DFT results

amorphous Ta₂O₅ with 4.7 OH/nm², reaction O-[C5H13O2Si]* + MoO2Cl2 → O-MoOCl2(O[C5H13O2Si])* at a full inhibitor layer of trimethoxy(propyl)silane (bound by Si(nPr)(OMe)3 + H* → SiC5H13O2* + CH4O; 1.6 per nm²), lateral cell area 1.27 nm², under 10 Pa of gas / transition-state theory on r2SCAN+rVV10 (remark: not checked against measurements; one patch of a glass that a learned potential made; the slab has a lower form; with estimated vibrations) / log10 of the first-order pre-exponential factor for reaction of the adsorbed species in s⁻¹ at 400 °C 13.2 / log10 of the forward rate constant from the adsorbed state (s⁻¹) at 400 °C 2.1
amorphous multicomponent oxide with In, Ga and Zn cations in a mole ratio of 1:1:4, In atom (neighbours O at 2.03, 2.05, 2.08 and 2.10 Å; nearest metal Zn at 3.00 Å; 5.07 Å from the defect) at an O vacancy (charge +1; the missing O was bonded to 3 Zn; nearest metals Zn at 1.9 Å, Zn at 1.9 Å, Zn at 2.5 Å, Zn at 3.0 Å and Zn at 3.0 Å) / HSE06 on r2SCAN geometries (remark: a learned potential made the glass; it may ionize in a larger cell; this form is never the stable one in HSE06) / local s spin magnetization inside the PAW sphere 0.007 electrons / p component of the local spin magnetization in the PAW sphere 0.002 electrons / on-site d spin population (PAW sphere) 0.000 electrons